Task: estimate the SevenNet-l3i5 (machine-learned potential) result for ThO₂ (Fm3̄m) (biaxially strained by -2% in the (001) plane).
Answer: strain energy 14.99 meV per atom and ⟨σ∥⟩ (tension positive) -8.286 GPa

Task: estimate the PET-MAD-S 1.6 (machine-learned potential) result for SnGe₃ (P3m1) ([11̄00]–[112̄0] shear strain: +1.5%).
Answer: strain energy 0.475 meV per atom and σ_shear 0.414 GPa

Q: What does MEAM (force field) give for CoNi2 (P-3m1) (+4.5% shear strain between [1-100] and [0001])?
A: The strain energy is 5.404 meV per atom and the σ_shear is 3.449 GPa.

Task: estimate the DFT-PBEsol result for delafossite CuInO2 (R-3m) (-3% biaxial strain in the (0001) plane).
Answer: strain energy 15.72 meV per atom and ⟨σ∥⟩ (tension positive) -6.126 GPa